{"compound": "reaction of In(CH3)3 with Si2Cl6 to form In(SiCl3)(CH3)2 and SiCl3CH3 in the gas phase", "method": "transition-state theory with Eckart tunneling on ωB97M-V//ωB97X-D3(BJ)", "remark": "not checked against measurements; a lower saddle may exist", "log10 of the reaction probability per collision (100 °C, high-pressure limit)": -19.4, "log10 of the reaction probability per collision (200 °C, high-pressure limit)": -16.7, "log10 of the reaction probability per collision (300 °C, high-pressure limit)": -15.0, "log10 of the reaction probability per collision (400 °C, high-pressure limit)": -13.7}
{"compound": "gas-phase proton-transfer reaction TiClI3 + HCl → TiCl2I2 + HI", "method": "transition-state theory with Eckart tunneling on ωB97M-V//ωB97X-D3(BJ)", "remark": "this method missed its lab check on rates", "log10 of the reaction probability per collision (100 °C, high-pressure limit)": -11.9, "log10 of the reaction probability per collision (200 °C, high-pressure limit)": -10.0, "log10 of the reaction probability per collision (300 °C, high-pressure limit)": -8.8, "log10 of the reaction probability per collision (400 °C, high-pressure limit)": -7.9}
{"compound": "gas-phase protolysis Ru(Me-amd)2(CO)2 + HCOOH → Ru(Me-amd)(HCOO)(CO)2 + HMe-amd", "system": "HMe-amd: N,N'-dimethylacetamidine, Me-amd: N,N'-dimethylacetamidinate", "method": "transition-state theory with Eckart tunneling on ωB97M-V//ωB97X-D3(BJ)", "remark": "this method missed its lab check on rates", "log10 of the reaction probability per collision (100 °C, high-pressure limit)": -8.1, "log10 of the reaction probability per collision (200 °C, high-pressure limit)": -7.7, "log10 of the reaction probability per collision (300 °C, high-pressure limit)": -7.4, "log10 of the reaction probability per collision (400 °C, high-pressure limit)": -7.1}
{"compound": "gas-phase abstraction Ti(N(CH3)2)2Cl2 + NH2 → Ti(CH3NCH2)(N(CH3)2)Cl2 + NH3", "method": "transition-state theory with Eckart tunneling on ωB97M-V//ωB97X-D3(BJ)", "remark": "not checked against measurements", "log10 of the reaction probability per collision (100 °C, high-pressure limit)": -6.1, "log10 of the reaction probability per collision (200 °C, high-pressure limit)": -6.0, "log10 of the reaction probability per collision (300 °C, high-pressure limit)": -5.9, "log10 of the reaction probability per collision (400 °C, high-pressure limit)": -5.8}